compound & symmetry & system & functional & remark & result \\
\hline
(0001)-oriented α-Al2O3 with its surface hydroxylated to 15.3 bridging OH per nm² & - & Si atom (in a molecule with no bond to the surface; bonded to N and 3 C) of intact adsorbed SiMe3(NMe2), coverage = 0.73/nm2 & PBEsol ΔSCF on r²SCAN+rVV10 geometries & its lab check passed, but had no case like this & Si 2p3/2 binding energy (referenced to the vacuum level of the adsorbate-free surface, calibrated to one measured line) 105.24 eV \\
amorphous HfO2 on amorphous InGaZn4O7 & - & O atom (bonded to 2 Zn at 1.92 to 2.12 Å and 1 In at 2.12 Å; 5.1 Å from the defect's centre; 2.5 Å into the amorphous InGaZn4O7 from the interface) at N on O's site with added H (charge 0; 6.8 Å into the amorphous InGaZn4O7 from the interface) in a stack & PBEsol ΔSCF on HSE06 geometries & atoms' shifts narrowly missed their lab check; one small model of the interface & change in the same atom's O 1s binding energy on introducing the defect -0.01 eV; O 1s chemical shift due to initial-state effects, relative to the same atom in the defect-free system -0.02 eV; final-state relaxation contribution to the O 1s BE shift vs. the same atom with no defect 0.01 eV \\
third transition state in the aqueous cleavage of the In-O bond of In(OH)2(H2O)-OGa(OH)2(H2O) (a cluster model of an oxide of In, Ga, Zn or Sn, such as IGZO or ITO) by H2O2 (keeping its O-O bond) & - & 3 further explicit waters, etchant at 1 mol/L, a path on which the metal first binds the new group; at this point: In-O breaks & B3LYP-D4/C-PCM & - & In–O distance to the leaving group 2.853 angstrom; imaginary frequency magnitude 70 cm-1 \\
elementary step MoO2* → MoO* + O* on the Si-terminated (110) surface of Mo3Si at a preadsorbed Si coverage of 14.8 nm⁻² & - & 1.35 nm² surface supercell & optB88-vdW//rev-vdW-DF2 & this method puts whole depositions too far uphill; the surface itself rearranges; a ligand has nearly left the adsorbed molecule; an adsorbed state may be short-lived; the layer has a lower arrangement that the search missed & reaction energy with each species adsorbed separately -1.14 eV \\
Mo_Al near the amorphous Al2O3/MoS2 monolayer heterointerface & - & interface 1, depth 2.9 Å into a-Al2O3, 4 oxygen neighbors & HSE06+D3(BJ) & one site in one model & net magnetic moment (spin only) in charge state +3 0.00 μ_B; nearest-neighbor distance of the Mo atom, to O, charge state +3 1.744 angstrom; IAO charge of the Mo atom, charge state +3 1.99 e \\
gallium nitride & - & substitutional sulfur impurity at the nitrogen site adjacent to a substitutional cadmium impurity at the gallium site (S_N–Cd_Ga), lowest-energy configuration for each charge state & HSE & not checked against measurements & ΔE_f (q = +1, E_F = E_VBM) at a hydrostatic volume change ΔV/V_0 = -1.5% 382 meV; ΔE_f (q = +1, E_F = E_VBM) at a hydrostatic volume change ΔV/V_0 = +1.5% -373 meV; strain-induced shift in formation energy under -2% in-plane biaxial strain on (001), q = +1, E_F = E_VBM 716 meV; formation energy at -1% strain under [100] uniaxial stress relative to the unstrained crystal, charge state +1, energetically most favourable orientation, Fermi level at the valence band maximum 130 meV; formation energy at +1% strain under [100] uniaxial stress relative to the unstrained crystal, charge state +1, energetically most favourable orientation, Fermi level at the valence band maximum -111 meV \\
hydroxylated hexagonal La2O3(0001) (10.0 OH/nm²) & - & surface O atom (bonded to O and 3 La; 2.7 Å below the adsorbate-free surface's top heavy atom) beside reacted F2 (split into 2 × F (on La)), coverage = 0.83/nm2 & r²SCAN+rVV10 & one of several forms of this termination; the surface is metastable, as it has a lower form; other products may be lower & d(O–O) 1.46 angstrom; shortest O–La bond length 2.41 angstrom; longest O-La bond distance 2.56 angstrom \\
hafnium carbide & Fm-3m & substitutional ruthenium impurity at the carbon site (Ru_C), chemical potentials bounded by the elemental phases or spontaneous vacancy formation, competing compounds not considered & r²SCAN & not checked against measurements & dissolution energy of Ru from bulk Ru (Hf-rich) 5.53 eV; dissolution energy of Ru from bulk Ru (C-rich) 6.98 eV \\
bare W(100) & - & one impact of a neutral 25 eV He atom, incident along the normal, on a line that passes 1.81 Å from W at the top and 1.89 Å from W at the top, slab at 0 K, depths below the host's highest atom, negative above it & r²SCAN molecular dynamics & the total energy wasn't well conserved; one trajectory, not a mean & rise in potential energy 169.1 fs into the simulation 8.09 eV; rise in potential energy 214.8 fs into the simulation 9.34 eV; rise in potential energy 508.8 fs into the simulation 6.44 eV \\
tetragonal (P42/nmc) Hf0.5Zr0.5O2 with Ge on 3.12% of the cation sites and Ce on 3.12% of the cation sites & - & stress-free, one quasi-random Hf15Zr15GeCeO64 cell & DFT-LDA & the same calculation in r2SCAN+rVV10 missed its lab check & total energy difference with respect to the polar Pca2_1 polymorph 0.4 meV per formula unit \\
(001)Ge/Al2O3 structure & - & added N atom (bonded to 3 Ge at 1.90 to 1.92 Å; 1.2 Å into the Ge from the interface) at a Ge dangling bond (backed by three Ge) with N in place of the Ge (charge -2; 1.2 Å into the Ge from the interface) in a stack & HSE & one small model of the interface & IAO partial charge on N in the ground state -0.85 e \\
Si-Si bond cleavage in SiH2(SiH3)-SiH3 (a cluster model of silicon) by OH⁻ in aqueous solution & - & 4 added explicit waters, c(etchant) = 1 mol/L, along the associative path & ωB97M-V/C-PCM//B3LYP-D4 & this method missed its lab check & Gibbs free energy barrier at 25 °C (largest rise from the reactants or any preceding minimum) 48.7 kJ mol⁻¹; decadic logarithm of the Eyring–Polanyi rate per bond in s⁻¹ at 25 °C with etchant at 1 mol dm⁻³ 4.3 \\